{"formula": "2H-AgCoO2", "sg": "P63/mmc", "case": "neutral O vacancy, 32-atom cell, from the pure elements", "xc": "GGA-PBEsol", "formation energy [eV]": 3.02}
{"formula": "ordered Ba0.5Sr0.5HfO3", "sg": "Cmmm", "case": "neutral missing Hf atom, 30-atom cell, μ_i = μ_i(pure element)", "xc": "BLYP", "remark": "doubtful: it includes the strain energy of another functional's geometry", "formation energy [eV]": 16.45}
{"formula": "ZrSSe", "sg": "Imma", "case": "neutral missing Se atom, 24-atom cell, μ_i = μ_i(pure element)", "xc": "MACE-MPA-0+D3(BJ) (machine-learned potential)", "formation energy [eV]": 2.25}
{"formula": "InGaAsSb", "sg": "R3m", "case": "neutral Ga-on-In antisite, 28-atom cell, from the pure elements", "xc": "MACE-MPA-0+D3(BJ) (machine-learned potential)", "formation energy [eV]": -0.10}
{"formula": "thallium bismuth sulfide (TlBiS2)", "sg": "R-3m", "case": "neutral Bi on the Tl site, 28-atom cell, μ_i = μ_i(pure element)", "xc": "GGA-PBE", "remark": "doubtful", "formation energy [eV]": 1.06}
{"formula": "ordered Si0.5Ge0.5", "sg": "Pmma", "case": "neutral Si on the Ge site, in the silicon-rich limit, using a cell of 32 atoms", "xc": "PW91", "remark": "doubtful: it includes the strain energy of another functional's geometry", "formation energy [eV]": 0.00}
{"formula": "strontium iridium oxide (SrIrO3)", "sg": "Cmcm", "case": "neutral missing O atom (4-fold site), 30-atom cell, μ_i = μ_i(pure element)", "xc": "GGA-PBE", "formation energy [eV]": 3.50}
{"formula": "TiTaRu2 intermetallic", "sg": "Fm-3m", "case": "neutral interstitial H atom, 32-atom cell, μ_i = μ_i(pure element)", "xc": "r²SCAN", "remark": "doubtful: it includes the strain energy of another functional's geometry", "formation energy [eV]": 0.27}
{"formula": "ordered Sc0.5In0.5N", "sg": "R-3m", "case": "neutral Sc on the In site, 28-atom cell, μ_i = μ_i(pure element)", "xc": "LDA", "remark": "doubtful: it includes the strain energy of another functional's geometry", "formation energy [eV]": -4.57}
{"formula": "SnGe9Si6", "sg": "P3m1", "case": "neutral Si vacancy (site 5 of 6), 48-atom cell, from the pure elements", "xc": "rev-vdW-DF2", "remark": "doubtful: it includes the strain energy of another functional's geometry", "formation energy [eV]": 2.75}
{"formula": "ordered GaSe0.5S0.5", "sg": "P3m1", "case": "neutral missing Se atom (site 1 of 4), 48-atom cell, μ_i = μ_i(pure element)", "xc": "SevenNet-0+D3(BJ) (machine-learned potential)", "formation energy [eV]": 2.03}
{"formula": "bismuth selenide (Bi2Se3)", "sg": "Pnma", "case": "neutral Bi on the Se site (site 2 of 3), in the bismuth-rich limit, using a cell of 40 atoms", "xc": "r2SCAN+D4", "remark": "doubtful: it includes the strain energy of another functional's geometry", "formation energy [eV]": 1.27}
{"formula": "MnFe3", "sg": "P4/mmm", "case": "neutral Fe-on-Mn antisite, 32-atom cell, Fe-rich", "xc": "PET-OMat-S (machine-learned potential)", "formation energy [eV]": 0.05}
{"formula": "Si3Ge2Sn", "sg": "P3m1", "case": "neutral Ge on the Sn site, 24-atom cell, μ_i = μ_i(pure element)", "xc": "PET-OMat-S (machine-learned potential)", "formation energy [eV]": -0.35}
{"formula": "Al6PAs5", "sg": "P3m1", "case": "neutral P-on-As antisite (site 4 of 5), 36-atom cell, from the pure elements", "xc": "MACE-MPA-0 (machine-learned potential)", "formation energy [eV]": -0.29}
{"formula": "GaAlSb2", "sg": "P3m1", "case": "neutral Ga-on-Al antisite (site 3 of 3), 36-atom cell, from the pure elements", "xc": "GGA-PBEsol", "remark": "doubtful", "formation energy [eV]": -0.01}
{"formula": "molybdenum chromium nitride (Mo3CrN4)", "sg": "P-6m2", "case": "neutral missing Mo atom (site 2 of 2), 32-atom cell, μ_i = μ_i(pure element)", "xc": "r2SCAN+rVV10", "remark": "doubtful", "formation energy [eV]": 0.61}
{"formula": "rubidium tin oxide (Rb2Sn2O3)", "sg": "R-3m", "case": "neutral missing O atom, 28-atom cell, μ_i = μ_i(pure element)", "xc": "GGA-PBEsol", "remark": "doubtful: it includes the strain energy of another functional's geometry", "formation energy [eV]": 4.18}
{"formula": "beta-PdZn", "sg": "P4/mmm", "case": "neutral Zn on the Pd site, in the zinc-rich limit, using a cell of 32 atoms", "xc": "PET-MAD-S 1.6 (machine-learned potential)", "formation energy [eV]": 0.04}
{"formula": "lutetium gallium oxide (Lu3GaO6)", "sg": "R-3", "case": "neutral missing Ga atom (site 2 of 2), 40-atom cell, μ_i = μ_i(pure element)", "xc": "SevenNet-0 (machine-learned potential)", "formation energy [eV]": 8.88}
{"formula": "half-Heusler LuNiSb", "case": "neutral missing Sb atom, 24-atom cell, μ_i = μ_i(pure element)", "xc": "r²SCAN", "remark": "doubtful: it includes the strain energy of another functional's geometry", "formation energy [eV]": 4.67}
{"formula": "ZrTiS4", "sg": "P-3m1", "case": "neutral Zr vacancy, 24-atom cell, from the pure elements", "xc": "PBE+D3(BJ)", "formation energy [eV]": 8.94}
{"formula": "ordered Ta0.5Nb0.5C", "sg": "P-6m2", "case": "neutral missing Ta atom, 36-atom cell, μ_i = μ_i(pure element)", "xc": "MACE-MPA-0 (machine-learned potential)", "formation energy [eV]": 4.06}
{"formula": "SnPbSeTe", "sg": "P4/nmm", "case": "neutral Cu interstitial, 32-atom cell, from the pure elements", "xc": "MACE-MPA-0 (machine-learned potential)", "remark": "doubtful: it includes the strain energy of another functional's geometry", "formation energy [eV]": 0.76}
{"formula": "titanium molybdenum silicide (Ti3MoSi8)", "sg": "Imm2", "case": "neutral missing Si atom (next to 2 Mo, 4 Si and 2 Ti), 36-atom cell, μ_i = μ_i(pure element)", "xc": "GGA-PBE", "formation energy [eV]": 0.25}
{"formula": "Ge3C", "sg": "P63mc", "case": "neutral interstitial Cu atom, in the germanium-rich limit, using a cell of 32 atoms", "xc": "PBE+D3", "remark": "doubtful: it includes the strain energy of another functional's geometry", "formation energy [eV]": 2.23}
{"formula": "ordered In0.6Ga0.4As", "sg": "Cm", "case": "neutral interstitial Li atom, 30-atom cell, μ_i = μ_i(pure element)", "xc": "BLYP", "remark": "doubtful: it includes the strain energy of another functional's geometry", "formation energy [eV]": 0.08}
{"formula": "HfTaAlC", "sg": "P-3m1", "case": "neutral Al-on-Ta antisite, 32-atom cell, from the pure elements", "xc": "TPSS", "remark": "doubtful: it includes the strain energy of another functional's geometry", "formation energy [eV]": 1.85}
{"formula": "half-Heusler ScNiSb", "case": "neutral interstitial Sb, 24-atom cell, μ_i = μ_i(pure element)", "xc": "SevenNet-l3i5 (machine-learned potential)", "formation energy [eV]": 4.04}
{"formula": "Hf3Zr3CN5", "sg": "P2/m", "case": "neutral missing Zr atom (next to 6 N), 24-atom cell, μ_i = μ_i(pure element)", "xc": "MACE-MPA-0 (machine-learned potential)", "formation energy [eV]": 2.81}
{"formula": "HfTiSi4", "sg": "P2/c", "case": "neutral Ti vacancy, 24-atom cell, from the pure elements", "xc": "r2SCAN+rVV10", "remark": "doubtful: it includes the strain energy of another functional's geometry", "formation energy [eV]": 4.37}
{"formula": "spinel CdGa2O4", "sg": "Fd-3m", "case": "neutral Cd vacancy, 28-atom cell, from the pure elements", "xc": "PW91", "remark": "doubtful: it includes the strain energy of another functional's geometry", "formation energy [eV]": 5.27}